Mg2ScPd2 (C2/m, no. 12) (+1.6% strain along [001], no Poisson relaxation) was studied in r2SCAN, where its DOS within ~0.2 eV of EF equals 0.498 states/eV per atom, its E(ε) − E(0) equals 1.774 meV/atom and its stress along the uniaxial loading direction (positive for tension) equals 1.753 GPa. CsCl-type AuMg ((001) plane strained biaxially by +2.25%) was studied in AM05+SOC, where its DOS within ~0.2 eV of EF equals 0.287 states/eV per atom, its ⟨vF⟩ equals 12.87 10⁵ m/s, its E(ε) − E(0) equals 1.935 meV/atom and its half-trace of the in-plane stress tensor (compression negative) equals 1.448 GPa. Ti3WAl2 (P-3m1, no. 164) was studied in r2SCAN+SOC, where its DOS within ~0.2 eV of EF equals 0.372 states/eV per atom. Ga2B2AsSb3 (R3m) was studied in LDA, where its DOS within ~0.2 eV of EF equals 0.067 states/eV per atom. Within r2SCAN, SnGe (Cm, no. 8) is found to have a DOS within ~0.2 eV of EF of 0.377 states/eV per atom and a ⟨vF⟩ of 6.345 10⁵ m/s. Within rVV10, Zr6IrPd (I4/mmm, no. 139) is found to have a DOS within ~0.2 eV of EF of 0.958 states/eV per atom. LaMnFeGe2 (I-4m2, no. 119) (fixed LaMnFeSi2 cell) was studied in PBEsol, where its DOS within ~0.2 eV of EF equals 0.530 states/eV per atom, its spin polarization near EF equals 1.92 % and its largest on-site spin moment equals 2.321 Bohr magnetons. Ba2Y2LiAg3 (I4mm, no. 107) (uniaxial strain ε = -1% along [001]) was studied in HISS, where its DOS within ~0.2 eV of EF equals 0.752 states/eV per atom, its E(ε) − E(0) equals 0.413 meV/atom and its stress along the uniaxial loading direction (positive for tension) equals -0.534 GPa. Within r2SCAN+D3(BJ), TiPtSSe3 (P3m1) is found to have a DOS within ~0.2 eV of EF of 0.210 states/eV per atom. Within WC, Ag6Al (C2/m, no. 12) is found to have a DOS within ~0.2 eV of EF of 0.288 states/eV per atom. Within HISS, Sc2Si3Ge (R-3m, no. 166) is found to have a DOS within ~0.2 eV of EF of 0.576 states/eV per atom. La2NiCu (Amm2, no. 38) was studied in SCAN+rVV10, where its DOS within ~0.2 eV of EF equals 0.896 states/eV per atom and its ⟨vF⟩ equals 3.433 10⁵ m/s.